otherwise H-terminated diamond (111) surface, reaction PH3(g) → PH2* + H* (dissociative adsorption) at two neighbouring top atoms (bare C and bare C), 0.88 nm² slab cell | transition-state theory on rev-vdW-DF2//r²SCAN+rVV10 (remark: r2SCAN+rVV10 missed its lab check on barriers; a spin crossing wasn't calculated; a structure isn't fully relaxed; its electronic state is in doubt) | log10 of the rate in s⁻¹ per unoccupied site for gas-phase reactant at 1 Torr crossing the barrier at 700 °C: 4.6 | log10 of the rate in s⁻¹ per unoccupied site for gas-phase reactant at 1 Torr crossing the barrier at 900 °C: 4.5 | log10 of the rate in s⁻¹ per unoccupied site for gas-phase reactant at 1 Torr crossing the barrier at 1100 °C: 4.4
beta-Ga₂O₃, C–Mg complex (C_O–Mg_Ga), charge 0, spin 1/2, on the O site with 3 Ga at a mean 1.91 Å and the Ga site with 6 O at a mean 2.00 Å, about C1 symmetry, nucleus: C with 1 O at 1.42 Å and 2 Ga at 1.93 to 2.02 Å, part of the defect and with the most spin | HSE06 | ¹³C isotropic hyperfine parameter a_iso: 95.4 MHz | b(¹³C) (where A∥ = a + 2b): 66.4 MHz | Voronoi spin population of the atom: 0.710 electrons | local s-channel spin population (PAW-sphere projection): 0.026 electrons | integrated p spin density inside the atomic PAW sphere: 0.356 electrons
Sn-doped polar orthorhombic Hf₀.₅Zr₀.₅O₂ (Pca2₁) with Sn on 6.25% of cation sites, (111) film, -2% epitaxial strain, one Hf₁₅Zr₁₅Sn₂O₆₄ SQS supercell | PBEsol (remark: not checked against measurements) | lattice parameter a: 5.200 Å | b-axis lattice constant: 4.996 Å | c: 5.025 Å
F/Al(111) at a coverage of 10.9 atoms/nm², recoil ejection of AlF from the surface, entire AlF fragment knocked perpendicularly away from the surface, initially held by 4 Al–F bonds with its Al atom 1.55 Å lower than the highest atom, lateral cell area 0.83 nm², 0 K | r²SCAN molecular dynamics (remark: not checked against measurements) | outward E_kin of AlF₂ after escape (estimate for 8.323 eV recoil): 0.24 eV | outward E_kin of AlF₂ after escape (estimate for 8.745 eV recoil): 0.70 eV | outward E_kin of AlF₂ after escape (estimate for 9.654 eV recoil): 1.52 eV | outward E_kin of AlF₂ after escape (estimate for 11.2 eV recoil): 2.14 eV
amorphous SiO₂ surface with 4.1 OH groups per nm², band of the O-H stretch of hydrogen-bonded OH bonded to Si (one mode per cell) at the reacting site after the step O-H* + O-HfI3* → (O)2HfI2* + HI (earlier: HfI4 binds at O-H and loses I as HI), lateral cell size 1.5 nm² | PBEsol (remark: not checked against measurements; one small patch, and a learned potential made the glass; the product may have lower forms) | out-of-plane IR intensity per cell: 2.9 km/mol
a bilayer of GaSe-type Ga2SeTe (Te-Ga-Ga-Se from the bottom) on SnSe2 in AbC BccB stacking, sites lettered from the bottom, anions in capitals, strained to a common lattice | LDA (remark: not checked against measurements; rough, as the gap is nearly or fully closed; a negative gap means that bands overlap) | calculated electronic band gap: -0.12 eV
gaseous GeCl(OEt), name: chloro(ethoxo)germanium | binary-encounter-Bethe (BEB) theory on G0W0 levels//ωB97X-D3(BJ) (remark: not checked against measurements) | Maxwellian-averaged ionization rate coefficient at an electron temperature of 2 eV: 3.1e-16 m³/s | Maxwellian-averaged ionization rate coefficient at an electron temperature of 3 eV: 2.8e-15 m³/s | Maxwellian-averaged ionization rate coefficient at an electron temperature of 5 eV: 1.9e-14 m³/s | Maxwellian-averaged ionization rate coefficient at an electron temperature of 10 eV: 1e-13 m³/s
tantalum (110) surface, bare before adsorption, with 4.3 × 10¹⁴ O atoms/cm² adsorbed, removal of one surface atom as Ta(g), lateral cell area of 0.92 nm² | RPBE//r²SCAN+rVV10 (remark: not checked against measurements; an upper bound) | energy required for removal at the least strongly held site found, any ligands being taken from the surface: 8.30 eV